Within dielectric-dependent PBE0, amorphous Mg0.5Nd0.5O0.91N0.23 on GaSb (remark: a learned potential made the glass; this method failed its lab check; 4f levels left out) is found to have a computed insulator band gap of 3.464 eV. Within dielectric-dependent PBE0, amorphous Ga2O3 on Si3Ge (remark: a learned potential made the glass; this method failed its lab check) is found to have a computed insulator band gap of 4.686 eV. the interface between a-Ta0.9Sn0.1O2.45 and 4H-SiC was studied in dielectric-dependent PBE0 (remark: a learned potential made the glass), where its computed insulator band gap equals 5.657 eV. Within dielectric-dependent PBE0, the interface between a-La0.8Al0.2O1.5 and InGaAs2 (remark: a learned potential made the glass; this method failed its lab check) is found to have a computed insulator band gap of 5.487 eV. the interface between a-In0.6Sc0.4O1.5 and gallium nitride was studied in dielectric-dependent PBE0 (remark: a learned potential made the glass), where its computed insulator band gap equals 3.624 eV. Within dielectric-dependent PBE0, the interface between a-Mg0.7Ba0.3O and gallium nitride (remark: a learned potential made the glass) is found to have a computed insulator band gap of 5.079 eV. amorphous Tm2O3 on monolayer MoSe2 was studied in dielectric-dependent PBE0 (remark: a learned potential made the glass; this method failed its lab check; 4f levels left out), where its computed insulator band gap equals 5.657 eV. the interface between a-La0.8Zr0.2O1.6 and Si3Ge was studied in dielectric-dependent PBE0 (remark: a learned potential made the glass; this method failed its lab check), where its computed insulator band gap equals 5.475 eV. Within dielectric-dependent PBE0, the interface between a-Dy0.7Hf0.3O1.65 and single-layer molybdenum disulfide (remark: a learned potential made the glass; this method failed its lab check; 4f levels left out) is found to have a computed insulator band gap of 5.870 eV. the interface between a-In0.7La0.3O1.5 and 4H-SiC was studied in dielectric-dependent PBE0 (remark: a learned potential made the glass), where its computed insulator band gap equals 3.323 eV. Within dielectric-dependent PBE0, amorphous Al0.9Sn0.1O1.55 on 4H-SiC (remark: a learned potential made the glass) is found to have a computed insulator band gap of 6.028 eV. amorphous Ta0.9La0.1O2.4 on GaN was studied in dielectric-dependent PBE0 (remark: a learned potential made the glass), where its computed insulator band gap equals 5.573 eV.